Simulation summary

Formula & Space group & Method & Result \\
\hline
Sc6FeCo & I4/mmm & r²SCAN & R(450 nm) 49 %; R(550 nm) 46 %; R(633 nm) 46 %; R(650 nm) 48 % \\
Cs2Cu2AuBr6 & C2/m & r2SCAN+rVV10 & colour parameter L* 42; a* 1; b* (CIELAB color) 1; CIELAB chroma 2 \\